crystal & symmetry & system & theory & result \\
\hline
rhombohedral Y$_{2}$AgAl$_{3}$ & R$\bar{3}$m, rhombohedral & - & r²SCAN & formation energy -0.51 eV per atom \\
SrCu2SiSe4 & I222 & (010) surface & r²SCAN & surface energy 0.24 J/m² \\
wurtzite-derived Mg$_{2}$SbN$_{3}$ & Cmc2$_{1}$, orthorhombic & - & the study of doping limits (r²SCAN+rVV10, against HSE06's band edges) & n-type doping limit below the conduction-band bottom -0.61 eV; p-type doping limit above the valence-band top 0.83 eV; higher doping limit 0.83 eV \\
orthorhombic Ca$_{2}$ZnTeS$_{2}$ & Cmc2$_{1}$, orthorhombic & - & HSE06 & volume 30.4 Å³ per atom \\
orthorhombic SrAg$_{2}$GeS$_{4}$ & I222, orthorhombic & - & an optimally tuned hybrid (PBE-based, with a spin-orbit correction) & theoretical excess of the least direct gap over the band gap, by the optimally tuned hybrid 0.22 eV \\
hexagonal Eu$_{2}$ZnSn$_{3}$ & P6$_{3}$/mmc, hexagonal & - & r²SCAN & volume 28.6 Å³ per atom \\
hexagonal Tl$_{3}$MnO$_{4}$ & P6$_{3}$, hexagonal & transition: Curie & HSE06 fit to orders, Monte Carlo & Curie temperature by the fit to orders in HSE06 1 K \\
rhombohedral Y$_{6}$TeO$_{12}$ & R$\bar{3}$, rhombohedral & - & r²SCAN & depth of the self-trapped hole's level 1.99 eV; hole self-trapping energy 0.74 eV; depth of the level of a hole self-trapped on O 1.99 eV \\
ZnSnC8O8N12H20Cl4 & P1 & no spin & HSE06+D3 & theoretical least direct gap 4.77 eV; density 2.12 g/cm³ \\
PdIn16Ge16Te47 & Cm & - & r²SCAN+rVV10 & formation energy -0.25 eV per atom \\
monoclinic La$_{2}$PtGe & P2$_{1}$/m, monoclinic & - & r²SCAN+rVV10 & density 8.60 g/cm³; energy above competing phases 39 meV/atom; cohesive energy 5.74 eV/atom; states at Fermi level 0.32 per eV per atom \\
orthorhombic Ba$_{3}$GeO$_{4}$ & Pmn2$_{1}$, orthorhombic & (100)-oriented surface & r²SCAN & surface energy 0.29 J/m² \\
rhombohedral ZnInPS & R3m, rhombohedral & - & r²SCAN & volume 22.9 Å³ per atom \\
tetragonal Co$_{3}$Pd$_{5}$ & P4/mmm, tetragonal & - & r²SCAN+rVV10 & bulk modulus 194 GPa \\
alpha-quicksilver & - & (20$\bar{2}$5)-oriented surface & r²SCAN+rVV10 & surface energy 0.52 J/m² \\
Cr3Ni12Zn & P4/mmm & (114) surface & r²SCAN & surface energy 2.21 J/m² \\
tetragonal CaBe$_{7}$Sn$_{8}$Sb$_{16}$ & I$\bar{4}$, tetragonal & - & HSEsol & density 5.48 g/cm³; energy above competing phases 64 meV/atom \\
Sc4TeS2 & R-3m & (10-17) surface & r²SCAN & adsorption energy of whole H2 in r2SCAN -0.18 eV \\
cubic ZrCu$_{4}$Ag & F$\bar{4}$3m, cubic & - & PBEsol & formation energy -0.18 eV per atom \\
kesterite copper zinc tin selenide & I$\bar{4}$, tetragonal & - & derived from HSE06, and from the study of doping limits (r²SCAN, against HSE06's band edges) & span between the two doping limits 0.49 eV \\
orthorhombic Sn$_{8}$Ge$_{7}$IrF$_{48}$ & Fmmm, orthorhombic & - & r²SCAN0 & density 3.67 g/cm³; energy above competing phases 84 meV/atom \\
NiCuSb2 & P-3m1 & (01-11) surface, no spin & r²SCAN & work function 4.55 eV \\
orthorhombic MgSnAsP & I2$_{1}$2$_{1}$2$_{1}$, orthorhombic & (102)-oriented surface & r²SCAN & surface energy 0.74 J/m² \\
tetragonal IrTaO$_{4}$ & I4$_{1}$md, tetragonal & (100)-oriented surface & r²SCAN & surface energy 1.33 J/m² \\